Task: estimate the PET-OMAD-S (machine-learned potential) result for hexagonal MoN (P63/mmc, #194) (+1.2% biaxial strain in the (10-10) plane).
Answer: energy difference ΔE with respect to the unstrained lattice 5.783 meV/atom and average in-plane stress (tensile positive) 7.733 GPa

Task: estimate the PBEsol result for L10 AuCu (-2.4% uniaxial strain along [001], other dimensions held) (remark: doubtful: the k-mesh, or the interpolation on it, may be too coarse).
Answer: energy difference ΔE with respect to the unstrained lattice 5.682 meV/atom and uniaxial stress (tension positive) -4.940 GPa